Calculated properties

When HfNb3B8 [No. 191] is calculated with RPBE (remark: doubtful: it includes the strain energy of another functional's geometry), the mixing enthalpy with respect to P6/mmm HfB2 and P6/mmm NbB2 is 4.334 meV atom⁻¹.
When fluorite-type strontium chloride [No. 225] (biaxially strained by +1% in the (001) plane) is calculated with PBE+D3(BJ) (remark: without LO-TO splitting), the highest phonon wavenumber at q = 0 (without LO–TO splitting) is 184 cm^-1.
When AlB2-type scandium diboride [No. 191] is calculated with revPBE, the formation energy is -0.83 eV/atom. Measurements on it find a formation enthalpy of -307 kJ/mol (AlB2 type, solution calorimetry).
We ran DFT (LDA) on wurtzite CdSe [P63mc] and found that its calculated band-gap energy is 0.42 eV. When it is measured, the band gap is 1.7 eV (bulk).